{"compound": "monoclinic Rb2HoYSe4", "space_group": "P2/m", "method": "r²SCAN+rVV10", "remark": "4f levels left out", "theoretical minimum direct band gap [eV]": 2.26}
{"compound": "orthorhombic CrFe2Ni", "space_group": "Cmm2", "method": "r2SCAN", "ε″ (interband, 0.5 eV)": 85, "ε″ (interband, 0.75 eV)": 62, "ε″ (interband, 1 eV)": 47, "ε″ (interband, 1.25 eV)": 37, "ε″ (interband, 1.5 eV)": 33, "ε″ (interband, 2 eV)": 30}
{"compound": "rhombohedral La2Co3Sn", "space_group": "R-3m", "method": "r2SCAN", "cell volume per atom [Å³ per atom]": 20.1}
{"compound": "tetragonal Rb2ThI2Cl4", "space_group": "I4/mmm", "method": "r²SCAN+rVV10", "principal component of the electric field gradient at the rubidium site [×10²¹ V/m²]": 1.50, "EFG asymmetry (Rb)": 0.00, "absolute value of the nuclear quadrupole coupling constant of rubidium [MHz]": 4.84, "maximum rubidium nuclear quadrupole resonance (NQR) frequency [MHz]": 2.42, "principal component of the electric field gradient at the thorium site [×10²¹ V/m²]": 28.4, "EFG asymmetry (Th)": 0.00}